Computed values

At the r2SCAN level, (110) cleavage of strontium titanate (SrTiO3) in Pm-3m (cubic perovskite, a cut that splits one atomic plane's atoms between the two sides, O outermost on both sides) (remark: in r2SCAN the structure is unstable, or nearly so, even before it's strained; this cut was chosen for its relaxed work, and a flat one may break fewer bonds) shows a normal traction T_n at rigid opening δ = 1.05 Å of 24.6 GPa, a normal traction T_n at rigid opening δ = 1.4 Å of 17.3 GPa, a normal traction T_n at rigid opening δ = 1.9 Å of 9.20 GPa, a normal traction T_n at rigid opening δ = 2.6 Å of 3.55 GPa and a normal traction T_n at rigid opening δ = 3.6 Å of 0.98 GPa.
According to r2SCAN, (001) cleavage of titanium monosilicide (TiSi) in Pnma (FeB-type structure, b < c < a setting, cleaved across a 1.28 Å interplanar gap, Ti-terminated on both faces) has a normal traction T_n at rigid opening δ = 0.15 Å of 17.9 GPa, a normal traction T_n at rigid opening δ = 0.3 Å of 28.0 GPa, a normal traction T_n at rigid opening δ = 0.45 Å of 32.4 GPa, a normal traction T_n at rigid opening δ = 0.54 Å of 33.1 GPa, a normal traction T_n at rigid opening δ = 0.6 Å of 32.9 GPa and a normal traction T_n at rigid opening δ = 0.8 Å of 29.4 GPa.